Q: What does r²SCAN give for an AgLaMgPd(11-20) slab [#160] (7.0 Å thin film)?
A: The nearest-neighbor distance averaged over all atoms is 2.790 Å, the film thickness measured between the outermost atomic centers is 4.772 Å and the separation of the closest pair of atoms is 2.635 Å.

Task: estimate the r²SCAN result for a Mo8Nb2W(0 0 1) slab [#12] (6.8 Å thin film).
Answer: nearest-neighbor distance averaged over all atoms 2.598 Å, film thickness measured between the outermost atomic centers 5.747 Å and separation of the closest pair of atoms 2.524 Å

Task: estimate the HSE06 result for a FeSSe(0 1 0) slab [#14] (5.5 Å thin film).
Answer: nearest-neighbor distance averaged over all atoms 2.242 Å, film thickness measured between the outermost atomic centers 4.309 Å and separation of the closest pair of atoms 2.213 Å

Task: estimate the GGA-PBEsol result for a HoNaS2(10-10) slab [#166] (4.5 Å thin film) (remark: not the ground state).
Answer: nearest-neighbor distance averaged over all atoms 2.613 Å, film thickness measured between the outermost atomic centers 5.776 Å and separation of the closest pair of atoms 2.541 Å

Task: estimate the HSE06 result for an Al5AsP2Sb2(1 0 0) slab [#44] (4.1 Å thin film).
Answer: nearest-neighbor distance averaged over all atoms 2.381 Å, film thickness measured between the outermost atomic centers 3.361 Å and separation of the closest pair of atoms 2.286 Å

Task: estimate the r²SCAN result for an AuCl2K(0 1 0) slab [#12] (14.8 Å thin film).
Answer: nearest-neighbor distance averaged over all atoms 2.478 Å, film thickness measured between the outermost atomic centers 12.09 Å and separation of the closest pair of atoms 2.272 Å

Q: What does HSE06+D3 give for a sheet of Hf2S3Se [Pm] (1 layer)?
A: The nearest-neighbor distance averaged over all atoms is 2.554 Å, the thickness d from the bottommost to the topmost atom is 3.031 Å, the unit-cell parameter a is 3.651 Å and the cell parameter along the b axis is 6.321 Å.

Q: What does GGA-PBEsol give for a slab cut parallel to the (110) plane of AgAu3Sc2 (thickness of about 12 Å, with substitution of the outermost Ag by Zn)?
A: The nearest-neighbor distance averaged over all atoms is 2.796 Å, the thickness d from the bottommost to the topmost atom is 9.958 Å and the nearest-neighbor distance between a substituted site and the rest of the film is 2.749 Å.

Q: What does GGA-PBEsol give for the (10-10) surface of InBiSe2 [R-3m] (8.5 Å film)?
A: The nearest-neighbor distance averaged over all atoms is 2.820 Å, the film thickness measured between the outermost atomic centers is 7.479 Å and the separation of the closest pair of atoms is 2.738 Å.

Q: What does HSE06 give for a Pb5SSe3Te(1 0 0) slab [#107] (4.3 Å thin film)?
A: The nearest-neighbor distance averaged over all atoms is 2.836 Å, the film thickness measured between the outermost atomic centers is 3.555 Å and the separation of the closest pair of atoms is 2.731 Å.

Q: What does HSE06 give for a Pb2S3SeSn2(1 1 0) slab [#99] (8.8 Å thin film)?
A: The nearest-neighbor distance averaged over all atoms is 2.713 Å, the film thickness measured between the outermost atomic centers is 5.794 Å and the separation of the closest pair of atoms is 2.555 Å.

Q: What does r²SCAN give for a Cu2GeSe2Te(1 0 0) slab [#44] (4.0 Å thin film)?
A: The nearest-neighbor distance averaged over all atoms is 2.361 Å, the film thickness measured between the outermost atomic centers is 2.509 Å and the separation of the closest pair of atoms is 2.327 Å.

Q: What does HSE06+D3 give for a freestanding sheet of magnesium iodide [#166] (3-layer stack)?
A: The nearest-neighbor distance averaged over all atoms is 2.917 Å, the thickness d from the bottommost to the topmost atom is 17.57 Å and the average layer-to-layer distance is 7.122 Å.

Q: What does GGA-PBEsol give for a slab cut parallel to the (101) plane of PtRu2Sc3 (roughly 12 Å in thickness, a {310} face of the cubic parent, outermost ruthenium substituted with rhodium)?
A: The nearest-neighbor distance averaged over all atoms is 2.663 Å, the thickness d from the bottommost to the topmost atom is 10.84 Å and the nearest-neighbor distance between a substituted site and the rest of the film is 2.522 Å.

Task: estimate the HSE06 result for a GaI5Rb4(1 0 0) slab [#79] (11.2 Å thin film).
Answer: nearest-neighbor distance averaged over all atoms 3.410 Å, film thickness measured between the outermost atomic centers 10.53 Å and separation of the closest pair of atoms 2.977 Å

Task: estimate the r²SCAN result for a CoMoRu2(11-20) slab [#187] (8.1 Å thin film).
Answer: nearest-neighbor distance averaged over all atoms 2.496 Å, film thickness measured between the outermost atomic centers 6.771 Å and separation of the closest pair of atoms 2.345 Å

Q: What does r²SCAN give for the (110) surface of Y3Sc7 [C2/m] (9.0 Å film)?
A: The nearest-neighbor distance averaged over all atoms is 3.165 Å, the film thickness measured between the outermost atomic centers is 7.806 Å and the separation of the closest pair of atoms is 3.101 Å.

Q: What does HSE06 give for a KS2Sc(11-20) slab [#166] (9.5 Å thin film)?
A: The nearest-neighbor distance averaged over all atoms is 2.666 Å, the film thickness measured between the outermost atomic centers is 8.472 Å and the separation of the closest pair of atoms is 2.435 Å.

Q: What does r²SCAN give for a cobalt distannide(1 0 0) slab [#140] (6.3 Å thin film)?
A: The nearest-neighbor distance averaged over all atoms is 2.523 Å, the film thickness measured between the outermost atomic centers is 5.128 Å and the separation of the closest pair of atoms is 2.517 Å.

Q: What does r²SCAN+D3(BJ) give for a freestanding sheet of BrINbSe2 [#2] (2-layer stack)?
A: The nearest-neighbor distance averaged over all atoms is 2.585 Å, the thickness d from the bottommost to the topmost atom is 11.20 Å and the average layer-to-layer distance is 6.833 Å.

Q: What does r²SCAN give for a Hf2Ni2Zn3(0 0 1) slab [#12] (11.6 Å thin film)?
A: The nearest-neighbor distance averaged over all atoms is 2.501 Å, the film thickness measured between the outermost atomic centers is 10.70 Å and the separation of the closest pair of atoms is 2.429 Å.

Q: What does r²SCAN give for a B2CoCr2(1 0 1) slab [#127] (5.2 Å thin film)?
A: The nearest-neighbor distance averaged over all atoms is 1.972 Å, the film thickness measured between the outermost atomic centers is 4.761 Å and the separation of the closest pair of atoms is 1.724 Å.

Task: estimate the r²SCAN result for an Al3IrTa2(10-10) slab [#194] (13.3 Å thin film).
Answer: nearest-neighbor distance averaged over all atoms 2.603 Å, film thickness measured between the outermost atomic centers 12.10 Å and separation of the closest pair of atoms 2.440 Å

Task: estimate the r²SCAN result for the (100) surface of Ta3TiC4 [I4/mmm] (4.4 Å film).
Answer: nearest-neighbor distance averaged over all atoms 2.140 Å, film thickness measured between the outermost atomic centers 2.381 Å and separation of the closest pair of atoms 2.103 Å

Task: estimate the GGA-PBEsol result for a slab cut parallel to the (11-20) plane of rubidium hexafluororuthenate(V) (thickness of about 8 Å, with substitution of the outermost F by Cl).
Answer: nearest-neighbor distance averaged over all atoms 2.085 Å, thickness d from the bottommost to the topmost atom 7.658 Å and nearest-neighbor distance between a substituted site and the rest of the film 2.228 Å

Task: estimate the HSE06 result for an α-PbO2-type magnesium fluoride(0 1 0) slab (8.3 Å thin film).
Answer: nearest-neighbor distance averaged over all atoms 1.923 Å, film thickness measured between the outermost atomic centers 7.090 Å and separation of the closest pair of atoms 1.889 Å

Q: What does r²SCAN give for a GaInS2(1 0 0) slab [#15] (11.7 Å thin film)?
A: The nearest-neighbor distance averaged over all atoms is 2.431 Å, the film thickness measured between the outermost atomic centers is 9.866 Å and the separation of the closest pair of atoms is 2.281 Å.

Task: estimate the r²SCAN result for a Co4Ti3V(1 1 0) slab [#123] (4.1 Å thin film) (remark: doubtful).
Answer: nearest-neighbor distance averaged over all atoms 2.367 Å, film thickness measured between the outermost atomic centers 2.197 Å and separation of the closest pair of atoms 2.309 Å

Task: estimate the r²SCAN result for the (100) surface of Au5Ag2Cu [I4/mmm] (10.0 Å film).
Answer: nearest-neighbor distance averaged over all atoms 2.791 Å, film thickness measured between the outermost atomic centers 8.223 Å and separation of the closest pair of atoms 2.678 Å

Q: What does r²SCAN give for a SeTi2(1 0 0) slab [#12] (6.9 Å thin film)?
A: The nearest-neighbor distance averaged over all atoms is 2.599 Å, the film thickness measured between the outermost atomic centers is 4.791 Å and the separation of the closest pair of atoms is 2.548 Å.

Q: What does r²SCAN+rVV10 give for a freestanding sheet of GeSSeSn [#11] (2-layer stack)?
A: The nearest-neighbor distance averaged over all atoms is 2.518 Å, the thickness d from the bottommost to the topmost atom is 19.34 Å and the average layer-to-layer distance is 11.18 Å.

Task: estimate the HSE06 result for the (10-11) surface of SrAs2O6 [P63/mcm] (7.9 Å film).
Answer: nearest-neighbor distance averaged over all atoms 1.829 Å, film thickness measured between the outermost atomic centers 8.269 Å and separation of the closest pair of atoms 1.635 Å